Computed values

Cr₄CuTe₈ (F-43m); PBEsol+DMFT; highest long-lived on-site d-electron moment in the paramagnetic (PM) phase 3.268 μ_B; largest instantaneous d-shell magnetic moment 3.501 μ_B
V₃C (Cmcm), sulfur substitutional on carbon (S_C), 1 out of 6; PBEsol+DMFT; highest long-lived on-site d-electron moment in the paramagnetic (PM) phase 0.160 μ_B; largest instantaneous d-shell magnetic moment 1.860 μ_B
tetragonal iron hemiboride (I4/mcm), gallium substitutional on iron (Ga_Fe), 1 out of 16; PBEsol+DMFT; highest long-lived on-site d-electron moment in the paramagnetic (PM) phase 1.184 μ_B; largest instantaneous d-shell magnetic moment 2.071 μ_B
Nb₂FeGa₃ (10-10) surface (P6₃/mmc), thickness t = 13.1 Å; PBEsol+DMFT; highest long-lived on-site d-electron moment in the paramagnetic (PM) phase 0.969 μ_B; largest instantaneous d-shell magnetic moment 1.966 μ_B; quasi-particle mass in units of the bare band mass 1.561
FeCo4Ga3 (P4/mmm), Os substituting for Fe, 1 in 4; PBEsol+DMFT; highest long-lived on-site d-electron moment in the paramagnetic (PM) phase 2.574 μ_B; largest instantaneous d-shell magnetic moment 2.783 μ_B
La₂NiZnO₆ (C2/m), neutral interstitial hydrogen atom (Hᵢ), 40-site supercell; PBEsol+DMFT; highest long-lived on-site d-electron moment in the paramagnetic (PM) phase 0.867 μ_B; largest instantaneous d-shell magnetic moment 1.327 μ_B
niobium(II) oxide (NbO) (Pm-3m), carbon substitutional on oxygen (C_O), 1 out of 12; PBEsol+DMFT; highest long-lived on-site d-electron moment in the paramagnetic (PM) phase 0.089 μ_B; largest instantaneous d-shell magnetic moment 1.614 μ_B
Mn₈FeNi₃As₄ (P-43m); PBEsol+DMFT; highest long-lived on-site d-electron moment in the paramagnetic (PM) phase 3.007 μ_B; largest instantaneous d-shell magnetic moment 3.264 μ_B